Calculated properties

| compound | space group | method | result | experiment |
|---|---|---|---|---|
| tetragonal Sb$_{2}$OS$_{2}$ | P4/nmm, #129 | r²SCAN+D4 | ρ$_{calc}$ 5.39 g/cm³; signed distance to the hull of all other phases (positive above) 75 meV per atom | Sb2OS2 (kermesite, P-1): density = 4.68 g/cm³ (specific gravity) |
| monoclinic BaGa$_{2}$Si$_{2}$O$_{8}$ | C2/c, #15 | r2SCAN | ρ$_{calc}$ 3.99 g/cm³; signed distance to the hull of all other phases (positive above) 10 meV per atom; cohesive energy E$_{c}$ 5.84 eV atom⁻¹ | - |
| orthorhombic ordered InSb$_{0.25}$P$_{0.75}$ | Amm2, #38 | r²SCAN+rVV10 | ρ$_{calc}$ 5.06 g/cm³; signed distance to the hull of all other phases (positive above) 47 meV per atom; cohesive energy E$_{c}$ 3.27 eV atom⁻¹ | - |
| trigonal CoAl$_{15}$Ge$_{16}$O$_{48}$ | P312, #149 | r2SCAN | ρ$_{calc}$ 4.27 g/cm³; signed distance to the hull of all other phases (positive above) 34 meV per atom; cohesive energy E$_{c}$ 5.61 eV atom⁻¹ | - |
| tetragonal ordered Mg$_{0.5}$Cd$_{0.5}$Te | P$\bar{4}$m2, #115 | r²SCAN+rVV10 | ρ$_{calc}$ 4.79 g/cm³; signed distance to the hull of all other phases (positive above) 3 meV per atom; cohesive energy E$_{c}$ 2.81 eV atom⁻¹ | - |
| tetragonal TiCo$_{4}$Ge$_{3}$ | P4/mmm, #123 | r2SCAN | ρ$_{calc}$ 8.56 g/cm³; signed distance to the hull of all other phases (positive above) 118 meV per atom; cohesive energy E$_{c}$ 4.59 eV atom⁻¹; DOS at E$_{F}$ 0.23 per eV per atom | - |
| triclinic ordered Ba$_{0.5}$Ca$_{0.5}$O$_{2}$ | P$\bar{1}$, #2 | r2SCAN | ρ$_{calc}$ 4.44 g/cm³; signed distance to the hull of all other phases (positive above) 63 meV per atom; cohesive energy E$_{c}$ 4.62 eV atom⁻¹ | - |
| triclinic GdWO$_{4}$Br | P$\bar{1}$, #2 | r²SCAN+U | ρ$_{calc}$ 6.28 g/cm³; signed distance to the hull of all other phases (positive above) -13 meV per atom | - |
| orthorhombic Mn$_{3}$N$_{4}$ | Pnma, #62 | r2SCAN | ρ$_{calc}$ 5.49 g/cm³; signed distance to the hull of all other phases (positive above) 185 meV per atom; cohesive energy E$_{c}$ 4.44 eV atom⁻¹; DOS at E$_{F}$ 0.19 per eV per atom | - |
| Mn4FeGe3 | P-6c2 | r2SCAN | ρ$_{calc}$ 7.39 g/cm³; signed distance to the hull of all other phases (positive above) 13 meV per atom; cohesive energy E$_{c}$ 3.82 eV atom⁻¹; DOS at E$_{F}$ 0.34 per eV per atom | - |
| tetragonal BeCN$_{2}$ | I$\bar{4}$m2, #119 | r2SCAN | ρ$_{calc}$ 2.15 g/cm³; signed distance to the hull of all other phases (positive above) 57 meV per atom; cohesive energy E$_{c}$ 5.78 eV atom⁻¹ | - |
| Ca2ZnIrO6 | P2_1/c, no. 14 | r2SCAN | ρ$_{calc}$ 6.24 g/cm³; signed distance to the hull of all other phases (positive above) -13 meV per atom; cohesive energy E$_{c}$ 5.00 eV atom⁻¹ | - |
| orthorhombic CaCu$_{2}$O$_{3}$ | Pmmn, #59 | r2SCAN | ρ$_{calc}$ 4.89 g/cm³; signed distance to the hull of all other phases (positive above) 36 meV per atom; cohesive energy E$_{c}$ 4.63 eV atom⁻¹ | - |
| cubic Sr$_{6}$SnO$_{8}$ | Fm$\bar{3}$m, #225 | r2SCAN | ρ$_{calc}$ 4.93 g/cm³; signed distance to the hull of all other phases (positive above) 30 meV per atom; cohesive energy E$_{c}$ 5.22 eV atom⁻¹ | - |
| RbDyO2 | R-3m | r2SCAN | ρ$_{calc}$ 6.81 g/cm³; signed distance to the hull of all other phases (positive above) -110 meV per atom | - |
| rock-salt YS | - | r²SCAN+rVV10 | ρ$_{calc}$ 4.81 g/cm³; signed distance to the hull of all other phases (positive above) -35 meV per atom; cohesive energy E$_{c}$ 6.02 eV atom⁻¹; DOS at E$_{F}$ 0.44 per eV per atom | density = 4.83 g/cm³ |